Simulation summary

HfAl [#187], uniaxial strain ∥ [1-100]: +2%, transverse dimensions constant by MS2 -> mean density of states in a window of roughly ±0.2 eV centred on EF 1.076 states/eV per atom, average band velocity magnitude at EF 3.764 10⁵ m/s